DFT results

With DFT-PBEsol, we obtain for NiAs-type nickel(II) telluride (+1% biaxial (0001) strain at constant perpendicular cell length) a DOS near EF (about ±0.2 eV) of 0.618 states/eV per atom, an average Fermi velocity of 4.853 10⁵ m/s, a strain energy of 3.106 meV atom⁻¹ and an average in-plane stress (tensile positive) of 2.654 GPa. With DFT (LDA), we obtain for B2 YRh (remark: doubtful) a DOS near EF (about ±0.2 eV) of 0.519 states/eV per atom and an average Fermi velocity of 4.885 10⁵ m/s. With DFT-PBEsol, we obtain for the Ag-In-Sn compound Ag₂InSn (Cmmm, #65) (remark: doubtful) a DOS near EF (about ±0.2 eV) of 0.305 states/eV per atom. With PBE+D3(BJ), we obtain for Hg₆PBi (P6̄m2, #187) a DOS near EF (about ±0.2 eV) of 0.481 states/eV per atom.